Al₂BaCsO₄₆Si₁₄V₈Y [P1]; r²SCAN+U+rVV10 (remark: the magnetic order is undecided); maximum atomic magnetic moment μ_max: 1.54 μB; saturation magnetic polarisation J_s: 0.04 T; energy of the lowest non-ferromagnetic order relative to the ferromagnetic state: -6 meV per magnetic atom
C₃CaPd₅ [P-3]; r²SCAN (remark: the magnetic order is undecided); maximum atomic magnetic moment μ_max: 0.22 μB; saturation magnetic polarisation J_s: 0.03 T; absolute spin polarisation at the Fermi level: 12 %; energy of the lowest non-ferromagnetic order relative to the ferromagnetic state: 0.0 meV per magnetic atom
C₂N₆Sc₃Y₆ [P-31m]; r²SCAN+rVV10 (remark: the magnetic order is undecided); maximum atomic magnetic moment μ_max: 0.03 μB; saturation magnetic polarisation J_s: 0.05 T; absolute spin polarisation at the Fermi level: 10 %
CoGaS₅Ta [P-3m1]; r²SCAN+rVV10 (remark: the magnetic order is undecided); maximum atomic magnetic moment μ_max: 0.88 μB; saturation magnetic polarisation J_s: 0.10 T; absolute spin polarisation at the Fermi level: 5 %; energy of the lowest non-ferromagnetic order relative to the ferromagnetic state: 0.0 meV per magnetic atom
Bi₂IrTe₆V [P2₁]; r²SCAN+rVV10 (remark: the magnetic order is undecided); maximum atomic magnetic moment μ_max: 2.46 μB; saturation magnetic polarisation J_s: 0.12 T; absolute spin polarisation at the Fermi level: 17 %; energy of the lowest non-ferromagnetic order relative to the ferromagnetic state: 0.0 meV per magnetic atom
CCr₃Ga [Pm-3m]; r²SCAN; maximum atomic magnetic moment μ_max: 2.11 μB; saturation magnetic polarisation J_s: 1.39 T; absolute spin polarisation at the Fermi level: 1 %; energy of the lowest non-ferromagnetic order relative to the ferromagnetic state: 17 meV per magnetic atom
Ca₂O₆VW [P2₁/c]; r²SCAN+U; maximum atomic magnetic moment μ_max: 1.51 μB; saturation magnetic polarisation J_s: 0.00 T; energy of the lowest non-ferromagnetic order relative to the ferromagnetic state: -7 meV per magnetic atom
Al₂CoSe₄ [P-42₁m]; r²SCAN+rVV10; maximum atomic magnetic moment μ_max: 2.28 μB; saturation magnetic polarisation J_s: 0.00 T; energy of the lowest non-ferromagnetic order relative to the ferromagnetic state: -109 meV per magnetic atom
AlB₄Cr₄ [Immm]; r²SCAN; maximum atomic magnetic moment μ_max: 0.63 μB; saturation magnetic polarisation J_s: 0.00 T; absolute spin polarisation at the Fermi level: 0.00 %; energy of the lowest non-ferromagnetic order relative to the ferromagnetic state: -4.8 meV per magnetic atom
In₂IrO₅ [C2/c]; r²SCAN; maximum atomic magnetic moment μ_max: 0.27 μB; saturation magnetic polarisation J_s: 0.00 T; absolute spin polarisation at the Fermi level: 0.00 %; energy of the lowest non-ferromagnetic order relative to the ferromagnetic state: -7 meV per magnetic atom
Bi₂NiO₅ [P2₁/c]; r²SCAN+U+rVV10; maximum atomic magnetic moment μ_max: 1.66 μB; saturation magnetic polarisation J_s: 0.00 T; energy of the lowest non-ferromagnetic order relative to the ferromagnetic state: -33 meV per magnetic atom
Fe₄Nb₂SnTi [P4/mmm]; r²SCAN; maximum atomic magnetic moment μ_max: 2.34 μB; saturation magnetic polarisation J_s: 0.00 T; absolute spin polarisation at the Fermi level: 0.00 %
Cu₄O₂₁Sr₇Tc₆ [P-1]; r²SCAN+U; maximum atomic magnetic moment μ_max: 1.50 μB; saturation magnetic polarisation J_s: 0.00 T; energy of the lowest non-ferromagnetic order relative to the ferromagnetic state: -318 meV per magnetic atom
As₂Cr₂Sc [I4/mmm]; r²SCAN+rVV10; maximum atomic magnetic moment μ_max: 2.93 μB; saturation magnetic polarisation J_s: 0.00 T; absolute spin polarisation at the Fermi level: 0.00 %; energy of the lowest non-ferromagnetic order relative to the ferromagnetic state: -192 meV per magnetic atom
FIr₂O₃ [P2/m]; r²SCAN; maximum atomic magnetic moment μ_max: 0.21 μB; saturation magnetic polarisation J_s: 0.00 T; absolute spin polarisation at the Fermi level: 0.00 %; energy of the lowest non-ferromagnetic order relative to the ferromagnetic state: -5 meV per magnetic atom
F₂RuS [P2₁/c]; r²SCAN+rVV10 (remark: the magnetic order is undecided); maximum atomic magnetic moment μ_max: 0.63 μB; saturation magnetic polarisation J_s: 0.03 T; absolute spin polarisation at the Fermi level: 46 %; energy of the lowest non-ferromagnetic order relative to the ferromagnetic state: -1 meV per magnetic atom